We ran CHGNet 0.3.0 (machine-learned potential) on TiAlB4 (P6/mmm) (-1.5% biaxial strain in the (11-20) plane) and found that its total energy per atom referenced to zero strain is 2.769 meV/atom and its average in-plane stress (σxx + σyy)/2 (tensile > 0) is -3.402 GPa. We ran PBEsol+D3(BJ) on Mg2C (Fm-3m) (+2% uniaxial strain along [111], other dimensions held) and found that its total energy per atom referenced to zero strain is 2.729 meV/atom and its axial stress under uniaxial loading (tensile positive) is 3.431 GPa. We ran PBEsol on Cr₃Al₄ (I4/mmm, tetragonal) ((001)-plane biaxial strain: -1.6%) and found that its total energy per atom referenced to zero strain is 5.209 meV/atom and its average in-plane stress (σxx + σyy)/2 (tensile > 0) is -3.883 GPa. When LuNi5 (P6/mmm) (+3% uniaxial strain along [0001]) is calculated with PET-OMat-S (machine-learned potential), the total energy per atom referenced to zero strain is 8.839 meV/atom and the axial stress under uniaxial loading (tensile positive) is 7.113 GPa. When Zr2MoGe2 (P4/mbm) (+3% biaxial strain in the (100) plane, other dimensions held) is calculated with r²SCAN, the total energy per atom referenced to zero strain is 30.95 meV/atom and the average in-plane stress (σxx + σyy)/2 (tensile > 0) is 8.819 GPa. We ran rigid-ion Morse (force field) on Mg₄SnSiO₈ (P3m1, trigonal) (-1% uniaxial strain parallel to [1-100]) (remark: doubtful: this method may have relaxed the cell to another structure than the given one) and found that its total energy per atom referenced to zero strain is -38.60 meV/atom and its axial stress under uniaxial loading (tensile positive) is 3.741 GPa. We ran PBEsol on LaRhPdSbAs (P4/nmm) (-3% biaxial strain in the (001) plane) and found that its total energy per atom referenced to zero strain is 19.99 meV/atom and its average in-plane stress (σxx + σyy)/2 (tensile > 0) is -4.876 GPa. When CoAg6Al (P4/mmm) (+2.25% biaxial strain in the (001) plane) is calculated with EAM (force field), the total energy per atom referenced to zero strain is 4.697 meV/atom and the average in-plane stress (σxx + σyy)/2 (tensile > 0) is 1.897 GPa.